Calculated properties

Calculations on a C–F defect pair (C_O–F_O) in alpha-quartz silica in P3221, #154 (net magnetization 1 μB (q = +2), 0 μB (q = +1), metastable geometry for q = +1) with DD-r2SCAN (remark: one charge is never the lowest (negative U); a lower electronic state was found; the pair isn't bound at some charges; one vibration describes it poorly; such barriers missed their lab check, and real ones can be far lower) yield a Marcus-theory energy barrier to electron capture, initial charge +2 of 1.46 eV.
With DD-r2SCAN, we obtain for Zn substituting for Si in 3C-silicon carbide in F-43m, #216 (spin state with total moment 2 μB for defect charge 0 and 1 μB for defect charge -1) (remark: the carrier changes its orbital on the way; such barriers missed their lab check, and real ones can be far lower) a Marcus-theory energy barrier to electron capture, initial charge 0 of 1.32 eV and a Marcus activation energy for hole capture by the defect in charge state -1 of 0.29 eV.
Calculations on F on As's site in zinc-blende GaAs in F-43m (net spin 0 μB at charge +2 and 1 μB at charge +1) with HSE06 (remark: one charge is never the lowest (negative U); such barriers missed their lab check, and real ones can be far lower) yield a Marcus activation energy for hole capture by the defect in charge state +1 of 0.06 eV.
With HSE06, we obtain for Co on Mg's site in MgO in Fm-3m (net spin 0 μB at charge +1 and 1 μB at charge 0, in a metastable form at charge 0) (remark: the spin is unsure; a lower electronic state was found; a real capture probably passes through an excited state; such barriers missed their lab check, and real ones can be far lower) a Marcus-theory energy barrier to electron capture, initial charge +1 of 0.97 eV, a classical hole trapping barrier from configuration-coordinate potential energy curves, defect charge 0 before capture of 0.19 eV and a Marcus activation energy for hole capture by the defect in charge state 0 of 0.13 eV.
Calculations on C on Si's site next to interstitial Cr in diamond cubic Si in Fd-3m (net spin 5 μB at charge +1 and 4 μB at charge 0, in a metastable form at charge 0) with HSE06 (remark: the pair isn't bound at some charges; a lower electronic state isn't ruled out; such barriers missed their lab check, and real ones can be far lower) yield a Marcus-theory energy barrier to electron capture, initial charge +1 of 0.00 eV.
Calculations on N on O's site in HfZrO4 in Pc (on the O site with 2 Hf + 2 Zr neighbours at a mean 2.19 Å, net spin 1 μB at charge 0 and 0 μB at charge -1, in a metastable form at charge 0) with HSE06 (remark: one charge is never the lowest (negative U); the host also self-traps holes; such barriers missed their lab check, and real ones can be far lower) yield a Marcus activation energy for hole capture by the defect in charge state -1 of 0.02 eV.
With r²SCAN, we obtain for Ir substituting for Zr in monoclinic zirconia in P21/c, #14 (spin state with total moment 2 μB for defect charge +1 and 1 μB for defect charge 0) (remark: the spin is unsure; such barriers missed their lab check, and real ones can be far lower) a Marcus-theory energy barrier to electron capture, initial charge +1 of 1.61 eV.
With DD-r2SCAN, we obtain for an O–vacancy defect pair (O_N–V_Ga) in wurtzite gallium nitride (spin state with total moment 1 μB for defect charge +1 and 2 μB for defect charge 0) (remark: the spin is unsure; may be a broken-symmetry spin state; the carrier's state changes on the way, so the curve is extrapolated; the carrier changes its orbital on the way; such barriers missed their lab check, and real ones can be far lower) a Marcus-theory energy barrier to electron capture, initial charge +1 of 1.56 eV.
Calculations on interstitial H next to interstitial O in bixbyite In2O3 in Ia-3 (net spin 1 μB at charge +2 and 0 μB at charge +1, in a metastable form at charge +2) with HISS (remark: the pair isn't bound at some charges; the host also self-traps holes; from an extrapolated curve; such barriers missed their lab check, and real ones can be far lower) yield a Marcus activation energy for hole capture by the defect in charge state +1 of 0.14 eV.
Calculations on a S–vacancy defect pair (S_O–V_O) in monoclinic gallium oxide (on O bonded to 3 Ga at 1.91 Å on average and O bonded to 3 Ga at 1.87 Å on average, magnetization 1 μB per cell at charge +1 and 0 μB per cell at charge 0, not the lowest-energy form at charge +1) with HSE06 (remark: one charge is never the lowest (negative U); such barriers missed their lab check, and real ones can be far lower) yield a Marcus-theory energy barrier to electron capture, initial charge +1 of 0.25 eV.